An O atom (bonded to 1 In and 2 Ga at 1.83 to 2.13 Å) in a-In-Ga-O (cation ratio In:Ga = 1:5) (quenched, defect-free, sample ID 5) was studied in LAK on r²SCAN geometries (remark: such values missed their lab check; a learned potential made the glass), where its quadrupole coupling C_Q of ¹⁷O equals 4.72 MHz.